| Crystal | Symmetry | System | Method | Remark | Result | measured |
|---|---|---|---|---|---|---|
| ScNbO4 | P21/c | - | HSE06 | - | formation enthalpy -3.19 eV atom⁻¹ | - |
| Mg3VO4 | Cmmm | - | PBEsol+U | not the ground state | volume per atom 9.6 Å3/atom | - |
| sodium niobium oxide NaNbO₂ | P6₃/mmc, No. 194 | - | PBEsol | - | formation enthalpy -2.36 eV atom⁻¹ | - |
| silver cadmium aluminum telluride AgCd₂AlTe₄ | I4̄2m, No. 121 | - | PET-MAD-S 1.6+D3(BJ) (machine-learned potential) | - | wavenumber of the lowest-lying optical phonon at the Brillouin zone centre (negative if imaginary) 29.95 cm^-1 | - |
| lanthanum molybdenum oxide La₆MoO₁₂ | R3̄, No. 148 | at 8 GPa | HSEsol | - | calculated direct band gap 3.664 eV | - |
| scandium gallium aluminum oxide ScGa₂AlO₆ | R3̄, No. 148 | - | QSGW | - | calculated E_gap 7.30 eV | - |
| lithium silver iodide Li₄AgI₅ | R3m, No. 160 | - | LDA | - | average electron effective mass 0.30 m_e | - |
| barium magnesium telluride BaMgTe₂ | Cmcm, No. 63 | - | evGW0@r2SCAN | - | calculated E_gap 2.54 eV | - |
| Y3AsTe2 | P-3m1 | - | TM | - | volume per atom 27.0 Å3/atom | - |
| CuGe₃NiO₈ | Cm, No. 8 | -2.25% biaxial strain in the (100) plane, other dimensions held | evGW0@r2SCAN | doubtful | calculated E_gap 4.49 eV | - |
| NbNi | P4/nmm | - | HSE06 | - | calculated E_gap 0.00 eV | - |
| Ba3Sr5Pb16 | Pm | - | PBEsol | - | theoretical density 8.590 g/cm³; nearest-neighbor distance averaged over all atoms 3.236 Å; unit-cell parameter a 9.416 Å; unit-cell parameter b 7.176 Å; unit-cell edge length c 11.92 Å; conventional unit cell angle β 90.59 degrees | - |
| Ir-Nb-V compound Ir₄NbV₃ | I4/mmm, No. 139 | - | r2SCAN+rVV10 | - | volume per atom 14.1 Å3/atom | - |
| yttrium zirconium boride YZr₂B₆ | P6/mmm, No. 191 | - | r2SCAN+rVV10 | - | volume per atom 10.8 Å3/atom | - |
| wurtzite zinc monoselenide | P6₃mc, No. 186 | - | r2SCAN | - | average lattice thermal conductivity at 300 K 18.02 W/(m K); lattice thermal conductivity perpendicular to the c axis at 300 K 17.83 W/(m K); κ_L,c(300 K) 18.41 W/(m K); isotropic average of the lattice thermal conductivity tensor at 300 K in the absence of isotopic disorder 19.08 W/(m K) | ZnSe (F-43m): thermal conductivity = 0.19 W/(cm K), or 19 W/(m K) (298 K), thermal conductivity = 0.2 W/(cm K) (300 K, n-type, approximate) |
| Zr-Ag-Au-In compound Zr₈AgAuIn₂ | C2/m, No. 12 | +3% biaxial strain in the (001) plane, other dimensions held | PET-MAD-S 1.6 (machine-learned potential) | - | total energy per atom referenced to zero strain 19.16 meV atom⁻¹; average in-plane stress (σ_xx + σ_yy)/2 (tensile > 0) 4.476 GPa | - |
| NaInBr4 | I-4 | - | r2SCAN | - | calculated E_gap 3.64 eV | - |
| Ga₂S₃TeTl₂ | P3m1, No. 156 | - | evGW0@r2SCAN | - | calculated E_gap 0.71 eV | - |
| SSe₂TeZn₄ | I4̄2m, No. 121 | - | r2SCAN | without LO-TO splitting | top zone-centre optical mode 292 cm^-1 | - |
| hafnium zirconium nitride HfZr₅N₂ | C2, No. 5 | - | HSE06 | - | DOS near E_F (about ±0.4 eV) 0.370 states/eV per atom; energy of mixing ΔE_mix (reference states: Hf₃N and Zr₃N, both in space group P6322) -0.851 meV atom⁻¹ | - |
| diindium selenide | P3̄m1, No. 164 | -1.5% biaxial strain in the (11-20) plane, other dimensions held | r2SCAN+rVV10 | - | DOS near E_F (about ±0.2 eV) 0.295 states/eV per atom; mean Fermi velocity ⟨v_F⟩ 8.709 10⁵ m/s | - |
| Nb2WO8 | Cm | - | PBEsol | - | average electron effective mass 0.75 m_e | - |
| magnesium copper silicide MgCuSi | P4/nmm, No. 129 | - | r2SCAN | - | incompressibility 91 GPa | - |
| Bi₃I₄SbTe₄ | P3m1, No. 156 | - | HSE06+D3(BJ) | - | incompressibility 27 GPa | - |